* cubic Eu1 Os4 Sb12 (Im-3): r2SCAN+rVV10 spin moment of Eu 6.85 μB, spin moment of Os 0.14 μB